Calculations on the dissociation of adsorbed Cp into cyclo[CCHCHCHCH]* and H* on the Al/Ru-terminated RuAl(110) surface with r²SCAN+rVV10//rev-vdW-DF2 (remark: not checked against measurements; the slab's lower magnetic state isn't used) yield a ΔEr (each adsorbed species calculated separately) of -0.14 eV.
With r²SCAN+rVV10, we obtain for the fluorinated anatase TiO₂ (001) surface (4.7 terminal F/nm²) with 0.8 HF/nm² adsorbed (1.28 nm² cell) (remark: a rebuilt layer, which a real surface needn't reach; from a provisional projection) a mean ICOHP of the intact O–Ti back bonds before modification, for surface O bonded to 1 H of the added atoms of -5.91 eV and a ⟨ICOHP⟩ of intact O–Ti backbonds, after modification, surface O with 1 added H of -6.83 eV.